First-principles data

## baddeleyite-type HfO2, Si_Hf–Li_i center
r2SCAN results
remark: some electrons of Si_Hf(-2) may be the host's own
E_bind for Si_Hf^2- + Li_i^+ -> (Si_Hf-Li_i)^- (energy cost of separating the pair): 1.63 eV

## monoclinic ZrO2 in P21/c, Ga on Zr's site next to Hf on Zr's site
HSE06 results
remark: the host may rearrange around Ga_Zr–Hf_Zr(+2); the host may rearrange around Ga_Zr(+2)
E_bind for Fermi level at the host's own trapped hole's level (energy cost of separating the pair): -0.01 eV

## α-Al2O3 in R-3c, rhombohedral, C_Al–Ti_Al center
r2SCAN results
remark: C_Al–Ti_Al(-4) has rearranged away from the named sites; the host may rearrange around C_Al–Ti_Al(-4); the host may rearrange around C_Al(-3)
E_bind for C_Al^3- + Ti_Al^- -> (C_Al-Ti_Al)^4- (energy cost of separating the pair): 1.55 eV

## 4H-SiC in P63mc, interstitial N next to interstitial O
r2SCAN results
remark: N_i–O_i can rearrange into a lower defect; N_i can rearrange into a lower defect
E_bind for N_i^+ + O_i^+ -> (N_i-O_i)^2+ (energy cost of separating the pair): 2.02 eV
E_bind for N_i^- + O_i^0 -> (N_i-O_i)^- (energy cost of separating the pair): 1.91 eV